Calculated properties

PBEsol+DMFT at 600 K, paramagnetic run on O4SnV [I41md], double counting: following, bands: pbesol, kelvin: 600 finished: DMFT band gap in the paramagnetic phase = 0.59 eV, largest persistent on-site moment along one axis in the paramagnetic DMFT solution = 1.00 μ_B, largest DMFT instantaneous local moment m_inst along the spin quantisation axis = 1.53 μ_B
HSE06 run on CuFe2GaTe4 [I-42m] finished: magnetic moment = 0.0 μB/atom
r²SCAN run on N4O2Ti9 [P-3c1], (11-23) surface plane finished: workfunction = 4.0 eV
r²SCAN run on MoSi2Th [Cmcm] finished: theoretical density = 8.32 g/cm3, energy relative to the most stable decomposition products = 67 meV atom⁻¹, cohesive energy = 5.75 eV per atom, density of states at the Fermi energy = 0.65 per eV per atom
r²SCAN run on Fe4GaMn [P-3m1], (10-10) surface plane finished: surface energy γ = 2.1 J/m^2
r2SCAN+U run on CsF6InNi [Imma] finished: maximum altermagnetic spin splitting = 0.15 eV, mean altermagnetic band splitting = 0.012 eV, altermagnetic (AM) stabilisation energy ΔE = min(E_non-AM) − min(EAM) = 0.4 meV per magnetic atom
HSE06 run on InS3Si [P-31m] finished: formation energy per atom = -0.7 eV per atom
derived from r2SCAN and from the RPA on formation and cohesion (on r2SCAN's orbitals) run on B31 GeRh finished: absolute difference between the RPA and DFT formation energies = 0.028 eV per atom